First-principles data

1. Mo(110)-(2×1)-O (θ = 1/2, 3-fold hollow sites), N atom (in H6NSi3; bonded to 3 Si) of reacted trisilylamine (split into H6NSi3 (on Mo and O) and 3 × H (on Mo)), coverage 0.89 per nm²: RPBE ΔSCF on r²SCAN+rVV10 geometries (remark: not checked against measurements; other products may be lower) EB(N 1s) + Φ(adsorbate-free surface) − EB(N 1s of N bonded to 3 Si in gas-phase SiH3(NSi2H6)) -1.25 eV
2. Ni-doped Pd(111) (one substitutional dopant, site 2.3 Å below the surface): BEEF-vdW on rescaled rev-vdW-DF2 geometries (remark: the same calculation in rev-vdW-DF2 missed its lab check on pure metals; magnetic, but relaxed without spin) substitution energy relative to bulk Pd and ferromagnetic bulk Ni 0.15 eV
3. diamond cubic Si (Fd-3m), Sr on Si's site: r²SCAN unpaired electron count at charge +2 0.0, unpaired electron count at charge +1 1, unpaired electron count at charge 0 0.0, unpaired electron count at charge -1 1, local magnetic moment on the Sr atom in charge state +1, within its PAW sphere 0.07 μ_B, local magnetic moment on the Sr atom in charge state -1, within its PAW sphere 0.01 μ_B
4. InGaZnO4 (P2/m, No. 10), substitutional rhenium impurity at the gallium site, with its cations ordered, net spin 0 μB at charge +4 and 1 μB at charge +3: r²SCAN + one-dimensional multiphonon theory with HSE06 coupling (remark: one charge would lose its carrier to a band; from an extrapolated curve; other routes probably dominate; such values missed their lab check badly, and real capture can be far faster) electron-capture cross section of the +4 charge state at 300 K, direct multiphonon process 8.6e-19 cm²